First-principles data

| formula | theory | remark | result |
|---|---|---|---|
| hydrogen interstitial defect in amorphous In-Al-Zn oxide of metal composition In:Al:Zn = 3:1:2 | r²SCAN + transition-state theory | a learned potential made the glass; the activation energy is too high, to judge by measurements on In-Ga-Zn oxides | sample-to-sample standard deviation of the diffusion activation energy, charge +1, 100–400 °C 0.11 eV |
| an O vacancy in amorphous In-Ga-Zn oxide (In:Ga:Zn = 2:1:1) | HISS + transition-state theory with r²SCAN prefactors | a learned potential made the glass; not checked against measurements | sample-to-sample standard deviation of the diffusion activation energy, charge +2, 100–400 °C 0.20 eV |